Simulation summary

| crystal | space group | system | functional | calculated Eg [eV] | experiment |
|---|---|---|---|---|---|
| Rb₂AgCuBr₆ | I4/mmm | - | HSE | 0.00 | - |
| LuAuSe2 | Pnnm | - | HSE | 1.72 | - |
| SrHfO₃ | Im3̄ | start: r²SCAN | GW (G0W0@r²SCAN) | 6.12 | SrHfO3 (cubic perovskite, Pm-3m): band gap 6.1 eV |
| KAc₅Bi₄S₂ | P3̄m1 | - | HSE | 0.29 | - |